First-principles data

GGA-PBEsol run on Cd5Se4Te (I-4m2), on the lattice of Hg5Se4Te finished: average nearest-neighbour interatomic distance = 2.681 angstrom, Cd-site bond length averaged over the 4 nearest neighbours = 2.695 angstrom
DFT-LDA run on La2RuTiO6 (Fm-3m), on the lattice of La2RuAlO6 finished: average nearest-neighbour interatomic distance = 2.045 angstrom, Ti-site bond length averaged over the 6 nearest neighbours = 1.874 angstrom
GGA-PBE run on YGaAl2N4 (P3m1), on the lattice of InGaAl2N4 finished: average nearest-neighbour interatomic distance = 1.940 angstrom, Y-site bond length averaged over the 4 nearest neighbours = 2.161 angstrom
GGA-PBEsol run on AsClMg2 (R3m), on the lattice of Mg2PCl finished: average nearest-neighbour interatomic distance = 2.491 angstrom, As-site bond length averaged over the 4 nearest neighbours = 2.458 angstrom